diamond cubic Si (space group Fd-3m), Sn on Si's site next to interstitial H, charge +1, Cs symmetry, local vibrational mode: the 2nd highest of 2, a bend or wag of H across its bonds to Si and Sn
functional: r²SCAN
remark: less sure, as it changed much in a smaller cell
KE(defect H)/KE(mode): 0.83
squared amplitude of the normalized mass-weighted eigenvector on a Si atom 1.52 Å from the defect H: 0.12
squared amplitude of the normalized mass-weighted eigenvector on a Sn atom 1.84 Å from the defect H: 0.02
angle between ⟨111⟩ and the displacement of the defect H atom: 12 degrees

β-silicon nitride, (C_Si + Hᵢ) complex, charge -3, C1 symmetry, local vibrational mode: the highest of 3 found about its light atoms, mainly a stretch of C-H
functional: r²SCAN
remark: further local modes may be missing
KE(defect H)/KE(mode): 0.93
KE(defect C)/KE(mode): 0.07
angle between the c axis and the displacement of the defect H atom: 64 degrees

InGaZnO₄ (IGZO) (space group P2/m, no. 10), (Va_Zn + Hᵢ) complex, Ga and Zn ordered in rows, charge -1, Cs symmetry, local vibrational mode: the 3rd highest of 3, a bend or wag of H across its bond to O
functional: r²SCAN
KE(defect H)/KE(mode): 0.80
squared amplitude of the normalised mass-weighted eigenvector on one O atom at a distance of 0.98 Å from the defect H: 0.09

m-hafnium oxide, (Ta_Hf + Hᵢ) complex, charge 0, C1 symmetry, local vibrational mode: the 3rd highest of 3
functional: r²SCAN
KE(defect H)/KE(mode): 0.90
fractional contribution to the mode kinetic energy from an O atom in the neighbourhood of the defect: 0.06

monoclinic ZrO2 (space group P21/c), interstitial C, charge +4, C1 symmetry, local vibrational mode: the 2nd highest of 4
functional: r²SCAN
remark: the structure may be metastable in r2SCAN
KE(defect C)/KE(mode): 0.71
squared amplitude of the normalised mass-weighted eigenvector on one O atom at a distance of 1.29 Å from the defect C: 0.17
proportion of the vibrational mode's kinetic energy carried by an O neighbour 1.28 Å away from the C of the defect (greater share of 2 such neighbours): 0.07
proportion of the vibrational mode's kinetic energy carried by an O neighbour 1.28 Å away from the C of the defect (lesser share of 2 such neighbours): 0.04

wurtzite gallium nitride (space group P6₃mc, no. 186), (Be_Ga + O_N) complex, charge 0, C3v symmetry, local vibrational mode: the 3rd highest of 4, 2-fold degenerate, in a phonon gap
functional: r²SCAN
KE(defect Be)/KE(mode): 0.24
proportion of the vibrational mode's kinetic energy carried by an N neighbour 1.73 Å away from the Be of the defect (greater share of 2 such neighbours): 0.16
proportion of the vibrational mode's kinetic energy carried by an N neighbour 1.73 Å away from the Be of the defect (lesser share of 2 such neighbours): 0.16
squared amplitude of the normalised mass-weighted eigenvector on one N atom at a distance of 1.74 Å from the defect Be: 0.16
KE(defect O)/KE(mode): 0.08

HfZrO₄ (HZO) (space group Pc, no. 7), (Hᵢ + Oᵢ) complex, polar orthorhombic phase, Hf and Zr in alternate (001) planes, charge -3, C1 symmetry, local vibrational mode: the 2nd highest of 4
functional: r²SCAN
KE(defect H)/KE(mode): 0.96

4H-silicon carbide, (Va_Si + Hᵢ) complex, 4H polytype, charge -2, C1 but nearly Cs symmetry, local vibrational mode: the 3rd highest of 3, a bend or wag of H across its bond to C
functional: r²SCAN
remark: may lie within the host's longitudinal optical band
KE(defect H)/KE(mode): 0.56
squared amplitude of the normalized mass-weighted eigenvector on a C atom 1.10 Å from the defect H: 0.28
angle between the c axis and the displacement of the defect H atom: 40 degrees

alpha-quartz SiO2 (space group P3221), B on Si's site next to a vacancy of O, charge +1, C1 symmetry, local vibrational mode: the 3rd highest of 4, in a phonon gap
functional: r²SCAN
normalised kinetic energy distribution (KED) weight of the Si atom contributing 3rd most to the mode out of 3 nearby: 0.02

CuAu-I ordered InGaAs2 (space group P-4m2), Si on Ga's site next to interstitial H, In and Ga in alternate (001) planes (the real alloy is mostly random), charge 0, Cs symmetry, local vibrational mode: the 4th highest of 5
functional: r²SCAN
KE(defect Si)/KE(mode): 0.81
squared amplitude of the normalised mass-weighted eigenvector on one As atom at a distance of 2.39 Å from the defect Si: 0.13
proportion of the vibrational mode's kinetic energy carried by an As neighbour 2.41 Å away from the Si of the defect (greater share of 2 such neighbours): 0.02
proportion of the vibrational mode's kinetic energy carried by an As neighbour 2.41 Å away from the Si of the defect (lesser share of 2 such neighbours): 0.02
angle between the c axis and the displacement of the defect Si atom: 36 degrees

rutile (titanium dioxide), (Hᵢ + Hᵢ) complex, charge +2, C1 symmetry, local vibrational mode: the 4th highest of 4, a bend or wag of H across its bond to O
functional: r²SCAN
remark: the perfect host has unstable modes in r2SCAN
fractional contribution to the mode's kinetic energy from the defect's other hydrogen atom: 0.93
squared amplitude of the normalised mass-weighted eigenvector on one O atom at a distance of 0.98 Å from the defect H: 0.03
inclination to the c axis of the motion of the other atom of the defect's hydrogen pair: 87 degrees

β-gallium oxide (space group C2/m, no. 12), (C_O + Hf_Ga) complex, charge -1, at a 6-fold site of Ga and a 4-fold site of O, C1 symmetry, local vibrational mode: the only one, mainly a stretch of Ga-C
functional: r²SCAN
KE(defect C)/KE(mode): 0.89
squared amplitude of the normalized mass-weighted eigenvector on a Ga atom 1.85 Å from the defect C: 0.04

c-indium oxide, (Ga_In + Oᵢ) complex, charge +2, C1 symmetry, local vibrational mode: the 2nd highest of 2, an asymmetric O-O-O stretch
functional: r²SCAN
KE(defect O)/KE(mode): 0.42
mode KE fraction on an O neighbour at 1.45 Å from the defect O (higher value of 2 such neighbours): 0.19
fraction of the mode's kinetic energy on an O atom 1.45 Å from the defect O (smaller fraction of 2 such atoms): 0.19
angle between ⟨110⟩ and the displacement of the defect O atom: 4 degrees

B4 zinc oxide, (Li_Zn + Hᵢ) complex, charge 0, C3v symmetry, local vibrational mode: the 5th highest of 5, 2-fold degenerate, in a phonon gap
functional: r²SCAN
squared amplitude of the normalised mass-weighted eigenvector on one O atom at a distance of 1.88 Å from the defect Li: 0.14
proportion of the vibrational mode's kinetic energy carried by an O neighbour 1.87 Å away from the Li of the defect (greater share of 2 such neighbours): 0.13
proportion of the vibrational mode's kinetic energy carried by an O neighbour 1.87 Å away from the Li of the defect (lesser share of 2 such neighbours): 0.12
KE(defect Li)/KE(mode): 0.08
greater of the fractional contributions to the mode kinetic energy from the 2 Zn neighbours 2.61 Å away from the Li of the defect: 0.07
squared amplitude of the normalized mass-weighted eigenvector on a Zn atom 2.60 Å from the defect Li: 0.06

cubic gallium arsenide, (Be_Ga + Hᵢ) complex, charge 0, C3v symmetry, local vibrational mode: the highest of 4, mainly a stretch of As-H
functional: r²SCAN
KE(defect H)/KE(mode): 0.99
angle between ⟨111⟩ and the displacement of the defect H atom: 0 degrees

HfSiO₄ (hafnium silicate) (space group I4₁/amd, no. 141), Hᵢ, charge -1, C2h symmetry, local vibrational mode: the highest of 2
functional: r²SCAN
KE(defect H)/KE(mode): 0.97
angle between the c axis and the displacement of the defect H atom: 60 degrees

diamond (carbon), (Si_C + Hᵢ) complex, charge -1, C3v symmetry, local vibrational mode: the 2nd highest of 2, 2-fold degenerate
functional: r²SCAN
KE(defect H)/KE(mode): 0.94

wurtzite AlN (space group P63mc), interstitial H next to interstitial N, charge -2, Cs symmetry, local vibrational mode: the highest of 4
functional: r²SCAN
KE(defect H)/KE(mode): 0.98
angle between the c axis and the displacement of the defect H atom: 90 degrees

zinc-blende InP (space group F-43m), vacancy of In next to interstitial H, charge -2, C3v symmetry, local vibrational mode: the highest of 3, mainly a stretch of P-H
functional: r²SCAN
KE(defect H)/KE(mode): 0.97
squared amplitude of the normalized mass-weighted eigenvector on a P atom 1.42 Å from the defect H: 0.03
angle between ⟨111⟩ and the displacement of the defect H atom: 0 degrees